Simulation summary

With LAK on r2SCAN geometries, we obtain for a Zn atom (neighbours O at 1.93, 1.95 and 2.04 Å; H at 1.63 Å; nearest metal Zn at 2.88 Å; 1.63 Å from the defect) at an O vacancy holding one H (charge -1; as H on metal; the missing O was bonded to 2 In, 1 Ga and 1 Zn; nearest metals Zn at 1.9 Å, Ga at 2.0 Å, In at 2.1 Å, In at 2.4 Å and Ga at 3.4 Å) in non-crystalline In–Ga–Zn oxide with [In]:[Ga]:[Zn] = 3:1:2 (remark: such values missed their lab check; a learned potential made the glass; it may ionize in a larger cell; metals trap two of the electrons, and in HSE06 such forms are almost never as stable as charge +1) a QCC C_Q for Zn-67 of 15.1 MHz and a quadrupole asymmetry parameter η of 0.41.

With r2SCAN+rVV10, we obtain for Gd-doped polar orthorhombic HfO2 (Pca2₁) with Gd on 12.5% of cation sites and charge-compensating vacancies on 3.12% of O sites (stress-free, single Hf28Gd4O62 special quasirandom structure, collective polarization reversal through the nonpolar tetragonal intermediate) (remark: 4f levels left out) a volume per cation site at the transition state of 33.93 Å³ and a calculated band gap E_g (at the transition state) of 4.43 eV.

Calculations on a Ga atom (bonded to 5 O; to 4 O without the defect; 2.51 Å from the defect) at interstitial H (charge -1; as a hydroxyl; nearest metals Ga at 2.4 Å, Ga at 2.4 Å, Ga at 2.5 Å, Ga at 2.5 Å and Ga at 2.6 Å) in non-crystalline Ga-Zn oxide of metal composition Ga:Zn = 2:1 with HSE06 on r2SCAN geometries (remark: such values missed their lab check; a learned potential made the glass; metals trap two of the electrons, and in HSE06 such forms are almost never as stable as charge +1) yield a nuclear quadrupole coupling constant C_Q of ⁷¹Ga of 28.2 MHz.

With LAK + Landauer transport, we obtain for an interstitial F solute at the symmetric Σ5 (210) grain boundary with tilt axis [001] in CsCl-structure NiAl (solute coverage 2.73 atoms/nm²) (remark: the same calculation in r2SCAN missed its lab check on pure metals' clean boundaries; the solute changed the boundary's structure; may not be converged) a segregation-induced change in GB specific resistance of 0.422 fΩ m², an AR of 1.27 fΩ m², a ⟨R⟩, average electron reflection probability of 56.3 % and a specific Landauer conductance (per unit area) of 0.4423 ×10¹⁵ S/m².

With r2SCAN+rVV10, we obtain for Ni-doped polar orthorhombic Hf0.5Zr0.5O2 (Pca2₁) with Ni on 6.25% of cation sites and charge-compensating vacancies on 3.12% of O sites (cell and ions relaxed to zero stress, single Hf15Zr15Ni2O62 SQS cell, single-domain state, 1 along the long axis, 3 along P measured from the fluorite phase) (remark: not checked against measurements) an elastic tensor component C44 of 76 GPa, an elastic tensor component C55 of 78 GPa and an elastic tensor component C66 of 104 GPa.

With r2SCAN+rVV10, we obtain for AlCl3 adsorbed on amorphous SiO2 with 4.1 F per nm² (coverage 0.69 per nm², intact) (remark: one small patch, and a learned potential made the glass; the surface is metastable, as it has a lower form) a length of the shortest adsorbate-to-surface Al-O bond of 1.97 Å and a largest adsorption-induced change in Al-Cl bond length of 0.036 Å.

Calculations on the N–H complex (N_O–H_i) in sinoite (disilicon dinitride oxide) (charge +1, spin 1/2, about Cs symmetry, nucleus: N with 1 H at 1.03 Å and 2 Si at 1.78 Å, part of the defect and with the most spin) with DD-PBE0 on HSE06 geometries yield an isotropic ¹⁴N hfcc of 26.7 MHz, a ¹⁴N dipolar HFCC A_dip (A∥ = A_iso + 2A_dip) of 35.3 MHz, a quadrupolar coupling constant C_Q for nitrogen-14 of -2.49 MHz and a spin density integrated over the atom's Voronoi cell of 0.658 electrons.

With PW6B95-D3(BJ) on a saddle from the learned potential OrbMol-v2, we obtain for the gas-phase ligand-exchange reaction RhCl3 + Si2H6 → RhHCl2 + SiH3SiH2Cl (remark: not checked against measurements; DFT didn't confirm this saddle; a ground state's spin is unsure) a singlet TS electronic energy with respect to the isolated reactants of -134.4 kJ/mol.